Computed values

Calculations on orthorhombic CaN₄Ta₂ [Cmcm, No. 63] with r2SCAN meta-GGA yield a volume of 11.9 Å³ per atom.
With r2SCAN meta-GGA, we obtain for monoclinic NbO₄Ru [C2/m, No. 12] a volume of 11.2 Å³ per atom.
Calculations on fluorine in an interstitial position in monoclinic HgMg₂Te₃ [Cc, No. 9] with r2SCAN+rVV10, against HSE06's band edges yield a defect's donor level, below the conduction-band bottom of 1.64 eV, a defect's acceptor level, above the valence-band top of 0.44 eV and a defect's deepest level, from the nearer band edge of 0.44 eV.
With r2SCAN meta-GGA, we obtain for hexagonal NiPb₃Tb₅ [P6₃/mcm, No. 193] a volume of 27.1 Å³ per atom.
With HSE06 hybrid DFT, we obtain for orthorhombic KYP₂O₇ (potassium yttrium diphosphate) [Cmcm, No. 63] a calculated band gap of 7.11 eV.
Calculations on a neutral iron monovacancy in tetragonal FePd₇ [I4/mmm, No. 139] (Fe-rich) with r2SCAN meta-GGA yield a formation energy of 1.96 eV.
With r2SCAN+rVV10, we obtain for orthorhombic ordered Mg₀.₅Cd₀.₅Se [Pna2₁, No. 33] a density of 4.50 g/cm³, an energy above competing phases of 11 meV/atom and a cohesive energy of 3.23 eV/atom.
With r2SCAN meta-GGA, we obtain for Ba2FeNbO6 [Fm-3m] a density of 6.45 g/cm³, an energy above competing phases of -17 meV/atom and a cohesive energy of 6.07 eV/atom.